DFT results

HSE06 on r2SCAN geometries gives a Ga atom (bonded to 5 O; to 4 O without the defect; 2.77 Å from the defect) at an O vacancy (charge +2; the missing O was bonded to 2 Ga and 3 Zn; nearest metals Zn at 2.1 Å, Ga at 2.2 Å, Zn at 2.4 Å, Zn at 2.4 Å and Ga at 2.8 Å) in amorphous InGaZnO4 of low density (5.53 g/cm³) (remark: such values missed their lab check; a learned potential made the glass; includes a lasting rearrangement of the glass) a C_Q (e²qQ/h) of ⁷¹Ga of -17.5 MHz.